Computed values

r2SCAN run on Co10Ge3Si7 in P21, (001) surface finished: r2SCAN E_ads(H₂O, molecular) = -0.21 eV